According to r²SCAN, CdZnTeBr2 (Imm2) has a magnetic moment of 0.0 μB/atom. At the r²SCAN+rVV10 level, BiHgNaSr (F-43m, No. 216) shows a magnetic moment of 0.0 μB/atom. At the r²SCAN+U level, ilmenite-type MnO3Zn shows a magnetic moment of 0.6 μB/atom. According to r²SCAN+rVV10, AgBi2I7 (P-1, No. 2) has a magnetic moment of 0.0 μB/atom. According to r²SCAN, calcium perrhenate (P213, No. 198) has a magnetic moment of 0.0 μB/atom. At the HSE level, LaAgTe2 (P21/c) shows a magnetic moment of 0.0 μB/atom. According to r²SCAN, Ge4Na2SnZn (Cc, No. 9) has a magnetic moment of 0.0 μB/atom. According to r²SCAN, GeSn18Sr4Zn4 (I-43m, No. 217) has a magnetic moment of 0.0 μB/atom. According to r²SCAN, AlHf2Si2 (Immm, No. 71) has a magnetic moment of 0.0 μB/atom. At the HSEsol level, zinc tantalate (R3, No. 146) shows a magnetic moment of 0.0 μB/atom. According to r²SCAN, luzonite Ga3AlAs4 (P-43m) has a magnetic moment of 0.0 μB/atom. According to r²SCAN, AuHgKSnTe4 (C2, No. 5) has a magnetic moment of 0.0 μB/atom. At the r²SCAN level, potassium metaantimonate (Cmcm, No. 63) shows a magnetic moment of 0.0 μB/atom. According to r²SCAN, AlO6SiSr2 (Fm-3m, No. 225) has a magnetic moment of 0.0 μB/atom. At the r²SCAN level, ReGaGe (I4mm) shows a magnetic moment of 0.0 μB/atom. At the r²SCAN+U level, YTiO3 (Pca21) shows a magnetic moment of 0.0 μB/atom. As measured, YTiO3 (phase not stated) has a saturation moment per atom of 0.168 μB (single crystal, 4.2 K). At the r²SCAN level, CoRh2 (Cm, No. 8) shows a magnetic moment of 1.1 μB/atom. At the r²SCAN level, PbS6SrTi2 (P21/m, No. 11) shows a magnetic moment of 0.0 μB/atom. At the HSE level, BClMg2N2 (P-6m2, No. 187) shows a magnetic moment of 0.0 μB/atom. According to r²SCAN+rVV10, InPRb (C2/m, No. 12) has a magnetic moment of 0.0 μB/atom. According to HSE, niobium oxide arsenate (P-1, No. 2) has a magnetic moment of 0.0 μB/atom. According to r²SCAN, Ni3CuAl5 (R3m) has a magnetic moment of 0.0 μB/atom. At the rev-vdW-DF2 level, As8Sb6Si8Te9 (P312, No. 149) shows a magnetic moment of 0.0 μB/atom. At the r²SCAN+rVV10 level, antimony tribromide (Pnma, No. 62) shows a magnetic moment of 0.0 μB/atom.